DFT results

NaBa2AgO4 in P4/mmm, at 300 kelvin by DFT (r2SCAN) => 50% thermal conductivity accumulation frequency 67 1/cm, 90% thermal conductivity accumulation frequency 235 1/cm
MgIn2O4 in P4122, at 300 kelvin by DFT (r2SCAN) => 50% thermal conductivity accumulation frequency 51 1/cm, 90% thermal conductivity accumulation frequency 96 1/cm